Task: estimate the r²SCAN result for As_Ga near the HfO2/GaAs(110) interface (1.1 Å into the GaAs from interface 2, the lower (110) face of GaAs against HfO2, at a site bonded to 3 As + 1 O) (remark: one site in one model; one charge is only metastable; includes a wider rearrangement of the stack; not converged with the cell's size; the same calculation in HSE06 missed its lab check).
Answer: transition level above valence band of GaAs (0/-1) 0.87 eV

Q: What does HSE give for a near-interface arsenic vacancy in the Al2O3/Ga-terminated GaAs(001) stack (1.7 Å into the GaAs from interface 1, the upper cation-terminated (001) face of GaAs against Al2O3, at a site bonded to 4 Ga) (remark: one site in one model; the defect moves or rebonds away from this site; includes a wider rearrangement of the stack; a lower state of another sort isn't counted; not converged with the cell's size; this method missed its lab check)?
A: The transition level above valence band of GaAs (+1/-1) is 0.91 eV, the transition level below conduction band of GaAs (+1/-1) is 0.34 eV, the transition level above valence band of amorphous Al2O3 (+1/-1) is 3.67 eV and the transition level below conduction band of amorphous Al2O3 (+1/-1) is 1.77 eV.